With PBEsol+DMFT, we obtain for an Ag3MnF7(010) slab (Cm, no. 8) (10.6 Å thick film) a largest lasting moment of a d shell in the paramagnet of 2.958 μB and a largest instantaneous moment of a d shell of 3.080 μB.